Simulation summary

B3LYP-D4/C-PCM with 12 explicit outer waters gives the singly charged C2H2N3 anion in the aqueous phase (singlet; ligand, in any protonation state: 1,2,4-triazole) a mean number of hydrogen bonds donated to the outer waters of 0.0 and a mean number of hydrogen bonds accepted from the outer waters of 5.

rev-vdW-DF2 on r2SCAN+rVV10 geometries predicts that the reaction Si-N + HF → Si-F + H-N of one molecule with one Si-N bond in hydrogenated amorphous silicon carbonitride (SiCN:H) with 21% H (modelled as Si46N32C26H28) (at one 1.81 Å bond picked for a low transition state, with the attacked Si bonded to 2 N and 2 C, and the leaving N to 3 Si at angles of 95° and 130° to the bond) (remark: barely checked against measurements; the glass is a bond-switching model; this glass's gap and easiest reactions may be those of defects; probably about 0.2 eV too low, to judge by coupled cluster on molecules; the highest of 2 saddles) has a transition-state energy (relative to the free gas and the empty glass) of -0.09 eV and an activation barrier (from the molecule's lowest state beside the bond) of 0.13 eV.

HSE predicts that single W vacancy in a freestanding 2H-WS2 monolayer (remark: depends on the cell's size; not checked against measurements) has a formation energy when neutral (from bcc W) of 7.45 eV, a formation energy when neutral (W-rich) of 7.45 eV and a formation energy when neutral (S-rich) of 4.71 eV.

BEEF-vdW on rescaled rev-vdW-DF2 geometries gives outward hopping of O atoms at the NiAl(110) surface with Al/Ni termination (θ_O = 10.0 nm⁻² (7 atoms/cell), least-bound atom, IS: lowest minimum at depth 2.15–4.3 Å, FS: lowest subsurface minimum at depth ≤ 2.15 Å, rest of the adlayer still adsorbed) (remark: not checked against measurements) an overall barrier (without zero-point energy) of 0.47 eV.